Computed values

hexagonal CdSe(10-10) covered by chalcopyrite CuBS2(110); r2SCAN+rVV10 with HSE06 band edges; valence band step from CdSe to CuBS2: 0.556 eV; conduction band step from CdSe to CuBS2: 1.83 eV
orthorhombic Li2PdO2(011) covered by delafossite CuCrO2(11-20); r2SCAN+rVV10 with HSE06 band edges; valence band step from Li2PdO2 to CuCrO2: 1.06 eV; conduction band step from Li2PdO2 to CuCrO2: 1.08 eV